First-principles data

| Formula | System | Method | Remark | Ionisation energy [eV] |
|---|---|---|---|---|
| WSSe | isolated sheet | DFT-PBEsol | doubtful | 5.55 |
| ordered SnSe₀.₅Te₀.₅ | isolated sheet, biaxial in-plane strain ε = +3% | DFT-PBE | - | 4.50 |
| SnCdSSe | isolated sheet, biaxial in-plane strain ε = +0.8% | SCAN | doubtful | 4.42 |
| ordered W₀.₅Mo₀.₅Se₂ | isolated sheet | rev-vdW-DF2 | - | 5.32 |
| hafnium(IV) selenide | isolated sheet | PBE0@PBE | - | 6.21 |
| ordered Hf₀.₇₅Zr₀.₂₅Se₂ | isolated sheet | HSE03 | - | 6.02 |
| AgBP₂S₆ | isolated sheet, biaxial in-plane strain ε = +0.75% | DFT-PBEsol | - | 5.79 |
| ordered WS₁.₅Se₀.₅ | isolated sheet, biaxial in-plane strain ε = +2% | optB88-vdW | doubtful | 5.95 |
| BiSbSeTe₂ | isolated sheet | DFT-PBE | doubtful | 5.74 |
| WMoS₂Se₂ | isolated sheet | MS2 | - | 5.63 |
| PbO | sheet | WC | - | 4.70 |
| W2MoS4Se2 | sheet | MS2 | doubtful | 5.96 |
| AgInI2 | sheet, -0.8% uniaxial strain along a shortest lattice vector | LAK | - | 5.65 |
| GeBi2Te4 | sheet | PW91 | - | 5.05 |
| ordered SnS₀.₇₅Se₀.₂₅ | isolated sheet | DFT-PBE | doubtful | 4.14 |
| As4P3Br3 | sheet, +2.4% uniaxial strain along a shortest lattice vector | DFT-PBE | doubtful | 5.40 |
| Sc2Te3 | sheet, +1% uniaxial strain along a shortest lattice vector | DFT-HSE06 | - | 5.77 |
| PtSSe | isolated sheet, biaxial in-plane strain ε = +2% | MS2 | doubtful | 6.54 |
| indium monoiodide | isolated sheet | RPBE | - | 4.69 |
| SnSe | sheet | rSCAN | doubtful | 5.72 |
| HfSSe | isolated sheet, biaxial in-plane strain ε = +2.4% | PW91 | doubtful | 6.10 |
| SnCdSe₂ (tin cadmium selenide) | isolated sheet, uniaxial ε = +3% along the shortest lattice translation | DFT-PBEsol | doubtful | 5.44 |
| Bi₃Sb₃SeS₂Te₆ | isolated sheet | DFT (LDA) | doubtful | 5.14 |
| SnGeS₂Se₂ | isolated sheet | DFT-HSE06 | doubtful | 6.74 |